Q: What does PBEsol on r2SCAN geometries give for amorphous Hf₂Si₂O₅N₂ with one added Mo atom (defect charge +2, E_F at mid-gap, mean over cells (lowest-energy site in each)) (remark: not checked against measurements; a learned potential made the glass)?
A: The solution energy with respect to elemental bulk Mo is 2.49 eV and the solution energy relative to a free Mo atom is -4.62 eV.